We ran kinetic Monte Carlo on PET-MAD (a learned potential) on atomic oxygen on the Zr(0001) surface following a 1 L O2 exposure at 600 K and found that its O* coverage is 0.31 ML.

We ran kinetic Monte Carlo on the mean of r²SCAN and BEEF-vdW on O* on Ru_ML/Pt(111) after O2 exposure (1.5 L, T = 400 K) and found that its O* coverage is 0.15 ML.

We ran kinetic Monte Carlo on PET-MAD (a learned potential) on O* on Pd_ML/Au(111) after O2 exposure (30 L, T = 400 K) and found that its O* coverage is 0.66 ML.

We ran kinetic Monte Carlo on BEEF-vdW (VASP) on oxygen on Ru(0001), after 1 L of O2 at 300 K and found that its O* coverage is 0.26 ML.